Computed values

CuNbAl2 intermetallic (space group P4/mmm); r2SCAN+rVV10; resistivity times mean free path, ρλ (in the basal plane): 17.84 10⁻¹⁶ Ω m²; resistivity times mean free path, ρλ (along c): 15.62 10⁻¹⁶ Ω m²
tantalum digermanide (TaGe2) (space group I4/mmm); DFT (PBEsol); resistivity times mean free path, ρλ (in the basal plane): 12.27 10⁻¹⁶ Ω m²; resistivity times mean free path, ρλ (along c): 17.41 10⁻¹⁶ Ω m²
Au2AgZn intermetallic (space group R-3m), using the Au2AgAl cell parameters; DFT (PBEsol); resistivity times mean free path, ρλ (in the basal plane): 10.59 10⁻¹⁶ Ω m²; resistivity times mean free path, ρλ (along c): 9.322 10⁻¹⁶ Ω m²
MgPtPd2 (space group P4/mmm); SOGGA11; resistivity times mean free path, ρλ (in the basal plane): 7.641 10⁻¹⁶ Ω m²; resistivity times mean free path, ρλ (along c): 6.372 10⁻¹⁶ Ω m²; Poisson's ratio (Hill average): 0.335; longitudinal speed of sound in a polycrystal: 4.301 km/s; transverse speed of sound in a polycrystal: 2.143 km/s; elastic Debye temperature: 287.4 K
ZrAgGa intermetallic (space group P-6m2); r2SCAN meta-GGA; resistivity times mean free path, ρλ (in the basal plane): 20.76 10⁻¹⁶ Ω m²; resistivity times mean free path, ρλ (along c): 9.051 10⁻¹⁶ Ω m²
BaLiCu2 intermetallic (space group R3m); r2SCAN meta-GGA; resistivity times mean free path, ρλ (in the basal plane): 14.55 10⁻¹⁶ Ω m²; resistivity times mean free path, ρλ (along c): 33.83 10⁻¹⁶ Ω m²
ordered W0.5Mo0.5Pt (space group I4/mmm); r2SCAN meta-GGA; resistivity times mean free path, ρλ (in the basal plane): 9.517 10⁻¹⁶ Ω m²; resistivity times mean free path, ρλ (along c): 9.577 10⁻¹⁶ Ω m²
W2RhAl (space group I4/mmm), on the lattice of W2RhCo; DFT (PBEsol); resistivity times mean free path, ρλ (in the basal plane): 7.399 10⁻¹⁶ Ω m²; resistivity times mean free path, ρλ (along c): 15.82 10⁻¹⁶ Ω m²
TaNiSi (tantalum nickel silicide) (space group F-43m), (001) plane strained biaxially by +2%; DFT (PBEsol); resistivity times mean free path, ρλ (in the basal plane): 9.401 10⁻¹⁶ Ω m²; resistivity times mean free path, ρλ (along c): 9.274 10⁻¹⁶ Ω m²; energy relative to the unstrained cell: 10.48 meV/atom; mean in-plane stress, positive in tension: 5.644 GPa
YIn3 (space group I4/mmm); r2SCAN meta-GGA; resistivity times mean free path, ρλ (in the basal plane): 12.58 10⁻¹⁶ Ω m²; resistivity times mean free path, ρλ (along c): 9.964 10⁻¹⁶ Ω m²
BaGaGe (barium gallium germanide) (space group P-6m2); DFT (PBEsol); resistivity times mean free path, ρλ (in the basal plane): 15.26 10⁻¹⁶ Ω m²; resistivity times mean free path, ρλ (along c): 44.58 10⁻¹⁶ Ω m²
white tin (elemental tin); optB88-vdW; resistivity times mean free path, ρλ (in the basal plane): 7.957 10⁻¹⁶ Ω m²; resistivity times mean free path, ρλ (along c): 9.917 10⁻¹⁶ Ω m²